1. carbon [Fd-3m, #227], substitutional Sn adjacent to interstitial H, μ_tot(q = +1) = 0 μB, μ_tot(q = 0) = 1 μB: DD-r2SCAN (remark: the pair isn't bound at some charges; other motions may carry the capture; the carrier moves to other atoms on the way, and a lower barrier may exist; one vibration describes it poorly; such barriers missed their lab check, and real ones can be far lower) Marcus barrier for electron capture in charge state +1 0.48 eV
2. bixbyite In2O3 [Ia-3], interstitial H next to interstitial O, net spin 1 μB at charge 0 and 0 μB at charge -1: r²SCAN (remark: one charge is never the lowest (negative U); from an extrapolated curve; such barriers missed their lab check, and real ones can be far lower) Marcus barrier for electron capture in charge state 0 0.02 eV
3. α-Al2O3 [R-3c], W on Al's site, net spin 0 μB at charge -3 and 1 μB at charge -4: HSE06 (remark: one charge is never the lowest (negative U); an unsure charge correction; other motions may carry the capture; one vibration describes it poorly; a lower state was found; from an extrapolated curve; such barriers missed their lab check, and real ones can be far lower) Marcus-theory energy barrier to hole capture, initial charge -4 2.32 eV
4. monoclinic ZrO2 [P21/c], Ga on Zr's site, net spin 1 μB at charge 0 and 0 μB at charge -1: HSE06 (remark: the same atoms are lower as another defect; from an extrapolated curve; such barriers missed their lab check, and real ones can be far lower) Marcus barrier for electron capture in charge state 0 2.03 eV
5. low quartz (silicon dioxide), O-site vacancy adjacent to an O-site vacancy, total magnetic moment 1 μB for q = +3 and 0 μB for q = +2, metastable configuration at q = +2: HSE06 (remark: one charge is never the lowest (negative U); an unsure charge correction; one vibration describes it poorly; such barriers missed their lab check, and real ones can be far lower) Marcus barrier for electron capture in charge state +3 1.43 eV, ΔEb for hole capture, q = +2 (classical, from potential energy curves along the configuration coordinate) 0.00 eV, Marcus-theory energy barrier to hole capture, initial charge +2 0.02 eV
6. gallium(III) phosphide, antisite Ga on the P sublattice, μ_tot(q = 0) = 2 μB, μ_tot(q = -1) = 1 μB: HISS (remark: the spin is unsure; the carrier changes its orbital on the way; such barriers missed their lab check, and real ones can be far lower) Marcus barrier for electron capture in charge state 0 1.16 eV, Marcus-theory energy barrier to hole capture, initial charge -1 0.39 eV
7. zinc blende Si0.5Ge0.5, substitutional B on the Si site adjacent to a Si-site vacancy, chemically ordered alloy, total spin moment of 1 μ_B in the -2 charge state and 0 μ_B in the -3 charge state: r²SCAN (remark: the spin is unsure; the same atoms are lower as another defect; the pair isn't bound at some charges; one charge would lose its carrier to a band; other motions may carry the capture; such barriers missed their lab check, and real ones can be far lower) Marcus-theory energy barrier to hole capture, initial charge -3 1.22 eV
8. MgO [Fm-3m], interstitial O, net spin 0 μB at charge 0 and 1 μB at charge -1: r²SCAN (remark: one charge is never the lowest (negative U); from an extrapolated curve; such barriers missed their lab check, and real ones can be far lower) Marcus barrier for electron capture in charge state 0 0.19 eV, Marcus-theory energy barrier to hole capture, initial charge -1 0.13 eV